[r²SCAN+rVV10 and r²SCAN] AgLaSrSeS2 (No. 63): frequency ω of the strongest infrared-active mode = 161 cm^-1, IIR of the strongest band = 468 km/mol, IR intensity summed over all modes = 1872 km/mol, highest longitudinal-optic (LO) polar mode frequency = 275 cm^-1
[DFT-r2SCAN] polar Dion–Jacobson phase Nb2NdCsO7: frequency ω of the strongest infrared-active mode = 216 cm^-1, IIR of the strongest band = 1990 km/mol, IR intensity summed over all modes = 13756 km/mol, highest longitudinal-optic (LO) polar mode frequency = 942 cm^-1
[DFT-r2SCAN] BaSc2Ge3O10 (P21/m): frequency ω of the strongest infrared-active mode = 690 cm^-1, IIR of the strongest band = 1500 km/mol, IR intensity summed over all modes = 12178 km/mol, highest longitudinal-optic (LO) polar mode frequency = 892 cm^-1
[DFT-r2SCAN] CaZrS3O12 (No. 161): frequency ω of the strongest infrared-active mode = 945 cm^-1, IIR of the strongest band = 3416 km/mol, IR intensity summed over all modes = 17113 km/mol, highest longitudinal-optic (LO) polar mode frequency = 1325 cm^-1
[r²SCAN+rVV10 and r²SCAN] paraelectric SbSI (No. 62): frequency ω of the strongest infrared-active mode = 31 cm^-1, IIR of the strongest band = 520 km/mol, IR intensity summed over all modes = 1283 km/mol, highest longitudinal-optic (LO) polar mode frequency = 331 cm^-1
[PBEsol+U] T-CuLa2O4 (No. 139): frequency ω of the strongest infrared-active mode = 215 cm^-1, IIR of the strongest band = 2092 km/mol, IR intensity summed over all modes = 5822 km/mol, highest longitudinal-optic (LO) polar mode frequency = 732 cm^-1
[r²SCAN+U and PBEsol+U] Sr3TiMo2O9 (C2): frequency ω of the strongest infrared-active mode = 581 cm^-1, IIR of the strongest band = 3712 km/mol, IR intensity summed over all modes = 25428 km/mol, highest longitudinal-optic (LO) polar mode frequency = 808 cm^-1
[r²SCAN+U and HSE06] graftonite-type Fe3P2O8: frequency ω of the strongest infrared-active mode = 1004 cm^-1, IIR of the strongest band = 1479 km/mol, IR intensity summed over all modes = 8864 km/mol, highest longitudinal-optic (LO) polar mode frequency = 1170 cm^-1
[DFT-r2SCAN] V2ScAgO7 (No. 5): frequency ω of the strongest infrared-active mode = 707 cm^-1, IIR of the strongest band = 3302 km/mol, IR intensity summed over all modes = 13906 km/mol, highest longitudinal-optic (LO) polar mode frequency = 971 cm^-1
[DFT-r2SCAN] RbBO2 (No. 167): frequency ω of the strongest infrared-active mode = 1418 cm^-1, IIR of the strongest band = 1094 km/mol, IR intensity summed over all modes = 2405 km/mol, highest longitudinal-optic (LO) polar mode frequency = 1495 cm^-1
[DFT-r2SCAN] Al2Se3 (No. 9): frequency ω of the strongest infrared-active mode = 297 cm^-1, IIR of the strongest band = 475 km/mol, IR intensity summed over all modes = 1792 km/mol, highest longitudinal-optic (LO) polar mode frequency = 440 cm^-1
[r²SCAN+rVV10 and r²SCAN] HfAg2Ba2Se5 (No. 12): frequency ω of the strongest infrared-active mode = 101 cm^-1, IIR of the strongest band = 634 km/mol, IR intensity summed over all modes = 2708 km/mol, highest longitudinal-optic (LO) polar mode frequency = 211 cm^-1
[DFT-r2SCAN] GaZn3B6PO12 (No. 160): frequency ω of the strongest infrared-active mode = 920 cm^-1, IIR of the strongest band = 4328 km/mol, IR intensity summed over all modes = 21325 km/mol, highest longitudinal-optic (LO) polar mode frequency = 1171 cm^-1
[r²SCAN+U and HSE06] Fe4CoMgO8 (No. 160): frequency ω of the strongest infrared-active mode = 331 cm^-1, IIR of the strongest band = 3241 km/mol, IR intensity summed over all modes = 11512 km/mol, highest longitudinal-optic (LO) polar mode frequency = 683 cm^-1
[DFT-r2SCAN] CaS2C2N2 (No. 15): frequency ω of the strongest infrared-active mode = 2088 cm^-1, IIR of the strongest band = 1578 km/mol, IR intensity summed over all modes = 3551 km/mol, highest longitudinal-optic (LO) polar mode frequency = 2126 cm^-1
[DFT-r2SCAN] ZrBaN2 (No. 129): frequency ω of the strongest infrared-active mode = 396 cm^-1, IIR of the strongest band = 3762 km/mol, IR intensity summed over all modes = 6540 km/mol, highest longitudinal-optic (LO) polar mode frequency = 746 cm^-1
[DFT-r2SCAN] AlSiO3 (No. 162): frequency ω of the strongest infrared-active mode = 807 cm^-1, IIR of the strongest band = 1499 km/mol, IR intensity summed over all modes = 4010 km/mol, highest longitudinal-optic (LO) polar mode frequency = 997 cm^-1
[DFT-r2SCAN] YSb3O9 (No. 63): frequency ω of the strongest infrared-active mode = 615 cm^-1, IIR of the strongest band = 1483 km/mol, IR intensity summed over all modes = 10096 km/mol, highest longitudinal-optic (LO) polar mode frequency = 922 cm^-1
[r²SCAN+rVV10 and r²SCAN] GeI2 (No. 186): frequency ω of the strongest infrared-active mode = 62 cm^-1, IIR of the strongest band = 774 km/mol, IR intensity summed over all modes = 824 km/mol, highest longitudinal-optic (LO) polar mode frequency = 188 cm^-1
[DFT-r2SCAN] Ga2SrSb2O7 (No. 155): frequency ω of the strongest infrared-active mode = 618 cm^-1, IIR of the strongest band = 2477 km/mol, IR intensity summed over all modes = 6742 km/mol, highest longitudinal-optic (LO) polar mode frequency = 910 cm^-1
[r²SCAN+U and PBEsol+U] V7Ba8O22 (No. 12): frequency ω of the strongest infrared-active mode = 668 cm^-1, IIR of the strongest band = 3546 km/mol, IR intensity summed over all modes = 32897 km/mol, highest longitudinal-optic (LO) polar mode frequency = 911 cm^-1
[DFT-r2SCAN] SnSrF6 (No. 225): frequency ω of the strongest infrared-active mode = 559 cm^-1, IIR of the strongest band = 1225 km/mol, IR intensity summed over all modes = 1754 km/mol, highest longitudinal-optic (LO) polar mode frequency = 623 cm^-1
[r²SCAN+U and HSE06] Mn3SiO4F2 (No. 62): frequency ω of the strongest infrared-active mode = 946 cm^-1, IIR of the strongest band = 720 km/mol, IR intensity summed over all modes = 4985 km/mol, highest longitudinal-optic (LO) polar mode frequency = 1012 cm^-1
[r²SCAN+rVV10 and r²SCAN] InBiSe3 (No. 160): frequency ω of the strongest infrared-active mode = 76 cm^-1, IIR of the strongest band = 1035 km/mol, IR intensity summed over all modes = 1786 km/mol, highest longitudinal-optic (LO) polar mode frequency = 199 cm^-1